Task: estimate the PBE0-D3(BJ)//ωB97X-D3(BJ) result for the gas-phase dissociative ionization e⁻ + 1,4-C6H4F2 → C6H4F (SMILES Fc1cc[c]cc1) + F⁺ + 2 e⁻ (parent molecule: 1,4-difluorobenzene).
Answer: thermodynamic energy threshold E_thr at 0 K 22.79 eV

Task: estimate the r²SCAN+rVV10 result for wurtzite Al0.75Sc0.25N with Zr on 6.25% of the cation sites and compensating vacancies on 2.08% of the cation sites ((0001) film at -2% biaxial strain, one quasi-random Al32Sc12Zr3N48 cell, single domain) (remark: not checked against measurements).
Answer: C11 319 GPa, C12 170 GPa, C13 131 GPa, C33 246 GPa and C44 91 GPa